Computed values

Within linear response in PBEsol, LiCa [Pm-3m, no. 221] is found to have an electron-phonon coupling λ of 0.18. Ni3CdZn2 [P4/mmm, no. 123] was studied in linear response in PBEsol, where its electron-phonon coupling λ equals 0.13. Within linear response in PBEsol, LaOs [P6_3/mmc, no. 194] is found to have an electron-phonon coupling λ of 0.41. Within linear response in PBEsol, Hf4PtAg [P4/mmm, no. 123] is found to have an electron-phonon coupling λ of 0.41.